First-principles data

crystal & case & method & remark & 0 K thermochemical limit for the reaction [eV] \\
\hline
dissociative electron capture by Rh(NH2) to form Rh + NH2⁻ in the gas phase & - & r²SCAN-D4//ωB97X-D3(BJ) & not checked against measurements; a ground state's spin is unsure; an atom's spin-orbit lowering may be too small & 2.04 \\
gas-phase dissociative ionization e⁻ + SeMe(NHMe) → SeMe⁺ + NHMe + 2 e⁻ & - & PBE0-D3(BJ)//ωB97X-D3(BJ) & not checked against measurements & 10.96 \\
gas-phase dissociative ionization e⁻ + MoCl(NCMe)2 → MoCl(NCMe)⁺ + MeCN + 2 e⁻ & NCMe: acetonitrile & PBE0-D3(BJ)//ωB97X-D3(BJ) & not checked against measurements & 7.15 \\
electron-impact fragmentation of SiH3(NH2) gas into the cation SiH2(NH2)⁺ and the atomic anion H⁻ & - & CCSD(T)//ωB97X-D3(BJ) & not checked against measurements & 9.80 \\
reaction SnF2I(g) + e⁻ → SnFI(g) + F⁻(g) & - & B2GP-PLYP-D3(BJ)//ωB97X-D3(BJ) & not checked against measurements & -0.48 \\
the gas-phase dissociative ionization e⁻ + GeF(OH)2 → GeF(OH) + OH⁺ + 2 e⁻ & - & CCSD(T)//ωB97X-D3(BJ) & not checked against measurements & 14.91 \\
reaction Al(O)H(g) + e⁻ → AlH(g) + O⁻(g) & - & ωB97M-V//ωB97X-D3(BJ) & not checked against measurements & 3.62 \\
gas-phase dissociative electron attachment e⁻ + AlMe2(SMe) → AlMe(SMe) + CH3⁻ & - & PBE0-D3(BJ)//ωB97X-D3(BJ) & not checked against measurements & 3.41 \\
O⁻ + SiH3O⁺ (rearranged) ion-pair channel of gas-phase SiH3OO under electron impact & parent molecule: silylperoxyl radical & r²SCAN-D4//ωB97X-D3(BJ) & not checked against measurements & 7.61 \\
gas-phase dissociative ionization e⁻ + Si(SiMe3)F2 → Si(SiMe3)F + F⁺ + 2 e⁻ & - & B2GP-PLYP-D3(BJ)//ωB97X-D3(BJ) & not checked against measurements & 22.98 \\
gas-phase ion-pair formation e⁻ + Mo(NMe2)4 → Mo(NMe2)3⁺ + NMe2⁻ + e⁻ & - & B2GP-PLYP-D3(BJ)//ωB97X-D3(BJ) & not checked against measurements; a ground state's spin is unsure & 8.18 \\
polar dissociation of an isolated ZrF4(PH3) molecule to ZrF4⁻ and PH3⁺ by electron impact & - & r²SCAN-D4//ωB97X-D3(BJ) & not checked against measurements & 9.47 \\